Simulation summary

[rev-vdW-DF2//r2SCAN+rVV10] bare amorphous HfO2, reaction [C6H6N]* + MoO2Cl2 → Cl* + [C6H6N]MoO2Cl at a full inhibitor layer of aniline (bound by aniline → C6H6N* + H*; 1.7 per nm²), 1.19 nm² cell (remark: not checked against measurements; one patch of a glass that a learned potential made): ΔE, separated reactants → adsorbed products = -0.84 eV, reaction energy from the separated reactants to the separated products = -0.28 eV